Computed values

HfTiInAl [P4mm], substitutional Nb on the Hf site (Nb_Hf), 1 in 8 / r2SCAN meta-GGA / unit-cell edge length a 2.966 Å / unit-cell edge length c 8.463 Å / mean dopant-site bond length (CN = 12) 2.994 Å / relative change in volume per atom -0.714 %
Rh3Co4 [I4/mmm] / DFT (PBEsol) / unit-cell edge length a 2.604 Å / unit-cell edge length c 24.55 Å
monoclinic Ga2S3, substitutional Na on the Ga site (Na_Ga) (site 2 of 2), 1 in 12 / r2SCAN meta-GGA / unit-cell edge length a 11.47 Å / lattice constant b 6.580 Å / unit-cell edge length c 7.051 Å / mean dopant-site bond length (CN = 4) 2.663 Å / relative change in volume per atom 3.417 %
WN2 [Fd-3m] / r2SCAN meta-GGA / unit-cell edge length a 8.504 Å